With r2SCAN, we obtain for Si_Ga in wurtzite gallium nitride [No. 186] (charge +1, C3v symmetry, local vibrational mode: the highest of 5, 2-fold degenerate) (remark: may lie within the host's longitudinal optical band) a harmonic wavenumber ν̃ of 777 cm^-1 and a harmonic frequency with the defect's ²⁸Si replaced by ³⁰Si of 770 cm^-1.